We ran HSE06 on r2SCAN geometries on a Ga atom (bonded to 5 O; to 4 O without the defect; 2.44 Å from the defect) at interstitial H (charge -1; as a hydroxyl; nearest metals Ga at 2.4 Å, Ga at 2.6 Å, Zn at 2.7 Å, Ga at 3.0 Å and Ga at 3.2 Å) in amorphous Ga-Zn-O with Ga:Zn = 5:1 (remark: such values missed their lab check; a learned potential made the glass; metals trap two of the electrons; includes a lasting rearrangement of the glass) and found that its quadrupole interaction constant C_Q of the ⁷¹Ga nucleus is 10.3 MHz.
When a near-interfacial Ge DB with three back bonds to Si in a stack of SiO2 on strain-relaxed (001) Si0.75Ge0.25 (0.5 Å into the Si0.75Ge0.25 from interface 2, total charge 0, reaction: Ge• + HF → Ge-F + H) is calculated with HISS (remark: one path at one site in one model; the released atom ends up bonded, not free; not checked against measurements), the ΔE_IS vs. DB⁰ + HF(g) is 0.00 eV and the E_TS − E(DB⁰) − E(HF, gas) is 1.46 eV.
We ran r2SCAN on InGaZnO4 (R3m) with Ta on 4% of the In sites (4.9×10²⁰ cm⁻³) (crystal with Ga and Zn in separate layers, periodic array of neutral dopants, at the undoped r2SCAN lattice, no spin-orbit coupling) (remark: the same calculation in HSE06 missed its lab check) and found that its computed E_g(charged) − E_g(neutral) for the undoped host with as many extra electrons in jellium is -0.002 eV, its absorption-edge upshift ΔE (undoped host + jellium, same electron concentration n) is 1.145 eV, its optical effective mass of the undoped host with the same number of electrons added in a jellium background is 0.413 m_0 and its unscreened plasma energy ħω_p of the undoped host at the same electron density in jellium is 1.81 eV.
When the ligand redistribution SnH3Cl(g) + AlH3(g) → SnH4(g) + AlH2Cl(g) is calculated with CCSD(T)//ωB97X-D3(BJ) (remark: not checked against measurements; its basis overbinds saddles with such heavy atoms, so the barrier is probably too low), the enthalpy of activation at 298 K (singlet pathway, from separated reactants) is -41.9 kJ/mol.
We ran r2SCAN+rVV10 on the band of the O-H stretch of weakly hydrogen-bonded OH bonded to Si (the higher in wavenumber of 2 such; one mode per cell) at the reacting site after the step O-H* + MoCl5 → O-MoCl4* + HCl on α-cristobalite SiO2(101) with 4.9 single silanols per nm² (1.6 nm² cell) (remark: such values missed their lab check in r2SCAN+rVV10; the product may have lower forms; rough for a hydrogen-bonded group) and found that its fundamental frequency in the Morse oscillator model is 3534 cm^-1.
We ran binary-encounter-Bethe (BEB) theory on G0W0 levels//ωB97X-D3(BJ) on gaseous Si(nPr)(OMe)3 (name: trimethoxy(propyl)silane) (remark: not checked against measurements) and found that its total electron-impact ionization cross section at 100 eV is 25.5 Å², its total electron-impact ionization cross section at 200 eV is 20.6 Å², its total electron-impact ionization cross section at 500 eV is 12.2 Å² and its total electron-impact ionization cross section at 1000 eV is 7.45 Å².
We ran LAK on r2SCAN geometries on a Zn atom (bonded to 3 O and 1 H; to 4 O without the defect; 1.67 Å from the defect) at an O vacancy holding one H (charge +1; as H on metal; the missing O was bonded to 1 Ga and 3 Zn; nearest metals Zn at 2.0 Å, Zn at 2.2 Å, Ga at 2.3 Å, Zn at 2.7 Å and Zn at 3.3 Å) in amorphous multicomponent oxide with In, Ga and Zn cations in a mole ratio of 2:1:2 (remark: such values missed their lab check; a learned potential made the glass) and found that its ⁶⁷Zn quadrupolar coupling constant C_Q is -16.5 MHz.
We ran BEEF-vdW on rev-vdW-DF2 geometries on an ordered monolayer of the phosphonic acid C11H25O4P (R-PO(OH)2 → RPO3H* + H*, R = 11-hydroxyundecyl, H* on a surface anion) on bare rutile SnO2(110) (3.11 × 10¹⁴ molecules/cm², 2 per cell) (remark: this kind of calculation missed its lab check; sensitive to the slab's thickness; such changes were mostly too negative; a proton has passed between the heads, so the equation gives their average form) and found that its work function shift ΔΦ on coating (vacuum-level step, excluding band bending) is -1.31 eV.
We ran RPBE on rescaled rev-vdW-DF2 geometries on N diffusion from a deeper to a shallower site at Al/Ru-terminated RuAl(110) (1.3 N atoms/nm², from the most stable subsurface site within 2.15 Å of the surface to the most stable surface site) (remark: not checked against measurements) and found that its overall ΔE‡ (no ZPE correction) is 0.14 eV.
When the crystal surface cut parallel to the (5 5 -1) plane of cubic elemental rhodium (Rh) (Fm-3m) (unreconstructed (110) vicinal) is calculated with PBEsol (remark: not checked against measurements), the work function Φ is 4.77 eV.
We ran ωB97M-V/SMD//B3LYP-D4 on the transition state in the aqueous oxidation of the Si-Si bond of SiH3-SiH3 (a cluster model of silicon) by Br2 (3 further explicit waters, etchant at 1 mol/L, one-step oxidation; at this point: Si-O forms, Si-Br forms, Si-Si breaks and Br-Br breaks) and found that its Si-Si Wiberg bond order (bond to the leaving group) is 0.81, its IAO partial charge of the central Si is 0.59 e, its IAO charge q(Si) of the leaving atom is 0.36 e and its Wiberg bond index (WBI) for the incipient Si–O bond is 0.24.
When Nb on Hf's site next to Si on Hf's site in monoclinic HfO2 (P21/c) (charge -1, spin 1, about C1 symmetry, nucleus: Nb with 7 O at 2.10 to 2.31 Å, part of the defect and with the most spin) is calculated with PBEsol on HSE06 geometries (remark: transition-metal guests' couplings missed their lab check; much of the isotropic part may be the PAW potential's error; the PAW potential put a test molecule's isotropic part far off; the orbital term is left out, and may be large), the ⁹³Nb Fermi contact hyperfine coupling a_iso is -121 MHz.
We ran r2SCAN on a Zn atom (bonded to 4 O; 3.90 Å from the defect) at interstitial H (charge +1; as a hydroxyl; nearest metals Zn at 2.4 Å, Zn at 2.5 Å, Zn at 2.6 Å, In at 2.7 Å and Zn at 3.0 Å) in amorphous In-Zn-O with In:Zn = 1:2 (remark: not checked against measurements; a learned potential made the glass; without the cell's charged background, about 0.2 eV higher per unit of positive charge; with the core hole its sign may differ) and found that its Zn 1s BE shift (initial state only) vs. mean Zn BE of the defect-free film is -0.10 eV and its initial-state contribution to the Zn 1s binding energy shift, referenced to the same atom with no defect present is -0.03 eV.
When substitutional N on the O site near the interface of SiO2 on the polar faces of GaN (depth 6.0 Å in a-SiO2 from interface 2 with the N face (000-1) of GaN, site with 2 Si neighbours) is calculated with r2SCAN (remark: one site in one model; a lower electronic state wasn't relaxed; includes a wider rearrangement of the stack; not converged with the cell's size; the same calculation in HSE06 missed its lab check), the thermodynamic charge transition level ε(+3/+2) referenced to the GaN valence band maximum is 0.18 eV.
We ran PBEsol on r2SCAN geometries on a single interstitial Si atom in a-Ta4N5 (largest interstitial voids as initial sites, relaxed, arithmetic mean over sites) (remark: the same calculation in r2SCAN missed its lab check; a learned potential made the glass; an estimate, as the glass settled further at some sites; single hops understate the barrier to diffusion) and found that its saddle-point energy of the lowest-barrier hop relative to bulk Si is 1.13 eV.
We ran r2SCAN on the V_{Si}–P_{Si} pair in 4H-carborundum (P63mc) (Si h site and Si k site, spin polarization 3 μB at q=0, 2 μB at q=-1, metastable atomic arrangement at q=-1) (remark: the spin is unsure) and found that its ΔQ (0/-1) is 0.64 amu^½ Å and its maximum atomic displacement between charge states 0 and -1 is 0.05 Å.
When the oxygen interstitial (O_i) in the vicinity of the interface between HfO2/SiO2 and Si0.75Ge0.25(001) coherently strained to silicon (0.9 Å deep in a-SiO2 from interface 1 (top (001) surface of Si0.75Ge0.25), bonded to 2 Si at q = 0, to 2 Si at q = -2) is calculated with HSE06 (remark: one site in one model; its rebonding leaves an atom further out short of a bond; the defect moves or rebonds away from this site; not converged with the cell's size; its depth differs with its charge; this method missed its lab check), the effective correlation energy U_eff at charge state -1 is -2.09 eV.
When the antipolar Pbca phase of Hf0.5Zr0.5O2 with Be substituted on 3.12% of the cation sites and 1.56% of the O sites vacant for charge compensation (ε_xx = ε_yy = 0% referred to the polar phase's (001) plane, this phase's own lowest-energy orientation, one SQS realization, Zr16Hf15BeO63) is calculated with HSE06 on r2SCAN+rVV10 geometries (remark: not checked against measurements), the computed band gap (counting any defect levels) is 5.54 eV.
When the V_{O}–Al_{Ge} pair in quartz-type germanium(IV) oxide (lowest-energy structure taken separately for each charge) is calculated with r2SCAN (remark: not checked against measurements), the (+/0) donor level above the valence band is 2.51 eV, the pressure coefficient of the energy separation from the VBM up to the (+1/0) level is 65 meV/GPa and the d(E_C − E_T)/dp, +1/0 level is -23 meV/GPa.
When the H_{i}–C_{i} pair in diamond (carbon) (charge 0, Cs symmetry, local vibrational mode: the 7th highest of 7, mostly of atoms other than the defect's H and C) is calculated with r2SCAN, the harmonic wavenumber ν̃ is 1399 cm^-1 and the harmonic vibrational wavenumber after ¹²C → ¹³C isotopic substitution of the defect's C is 1398 cm^-1.
We ran HSE06 ΔSCF on r2SCAN+rVV10 geometries on a C atom (bonded to 3 H and N; C-N 1.42 Å) of intact adsorbed Ta(NMe2)5 on ZrO2(-111) (monoclinic, hydroxylated, bridging OH at 4.5 nm⁻²) (at a coverage of 0.75/nm²) (remark: not checked against measurements; at best metastable, as a reacted form is lower; a bond of the surface opens) and found that its C 1s core-level shift vs. C bonded to 3 H and N in gas-phase Ta(NMe2)5 is -0.87 eV.
When an N atom (bonded to 2 N, and to Ti of the surface) of intact adsorbed benzotriazole on (001)-oriented anatase TiO2 after surface hydroxylation (4.7 × 10¹⁴ terminal OH groups/cm²) (at a coverage of 0.78/nm²) is calculated with r2SCAN ΔSCF on r2SCAN+rVV10 geometries (remark: not checked against measurements; the real surface's full reconstruction is left out), the core-level N 1s binding-energy shift (relative to N bonded to 2 N in gaseous benzotriazole) is 0.26 eV, the initial-state part of the N 1s shift (relative to N bonded to 2 N in gaseous benzotriazole) is 1.66 eV and the final-state (screening) part of the N 1s shift (relative to N bonded to 2 N in gaseous benzotriazole) is -1.40 eV.
We ran r2SCAN with semicore states on an O atom (bonded to 1 In, 1 Ga and 2 Zn at 1.91 to 2.17 Å) in amorphous multicomponent oxide with In, Ga and Zn cations in a mole ratio of 2:1:3 (melt-quench model no. 3, without defects) (remark: such values missed their lab check; a learned potential made the glass; the sign means little, as η is near 1) and found that its oxygen-17 quadrupolar coupling C_Q is -2.54 MHz.
We ran LAK on r2SCAN geometries on heavily vanadium-doped β-Ga2O3 (C2/m) with dopants occupying 4.17% of the gallium sites (1.6×10²¹ atoms/cm³) (neutral impurity under periodic boundary conditions, site surrounded by 6 O, site-symmetry group m (C_s), cell held at the undoped r2SCAN lattice, without spin-orbit coupling) (remark: not checked against measurements) and found that its E − E_VBM of the second-lowest minority-spin V d level in the conduction band, band average is 6.15 eV, its E_bottom of the second-lowest minority-spin V d level in the CB measured from the VBM is 5.53 eV, its upper edge of the second-lowest spin-minority V d level lying in the CB, above E_VBM is 7.49 eV, its filling of the second minority-spin V d level counted up from the lowest, in the conduction band is 0.0 % and its V share of the second-lowest minority-spin V d level in the conduction band is 59 %.